DFT results

GGA-PBEsol predicts that the (0001) surface of InAlTe3 (R-3) (6.5 Å film) has an IP of 5.08 eV. DFT-LDA gives Mg₂Zn₂CdO₅ (Cm, no. 8) a mixing enthalpy with respect to Cm Mg₂Zn₃O₅ and Cm Mg₂Cd₃O₅ of 6.566 meV per atom.